DFT results

Task: estimate the DFT-r2SCAN result for O₅Ru₂ (C2/m).
Answer: Ru–O nearest-neighbor distance 1.84 angstrom

Task: estimate the r2SCAN+rVV10 result for C₁₀H₁₄N₄O₄S (Fdd2).
Answer: H–N nearest-neighbor distance 1.02 angstrom, C–H nearest-neighbor distance 1.08 angstrom, C–N nearest-neighbor distance 1.33 angstrom and O–S nearest-neighbor distance 1.49 angstrom

Task: estimate the DFT-r2SCAN result for DyPdGa (Pnma).
Answer: Pd–Ga nearest-neighbor distance 2.59 angstrom and Dy–Pd nearest-neighbor distance 2.89 angstrom

Q: What does DFT-r2SCAN give for CuNiP (P4/nmm)?
A: The Cu–P nearest-neighbor distance is 2.26 angstrom and the Ni–P nearest-neighbor distance is 2.28 angstrom.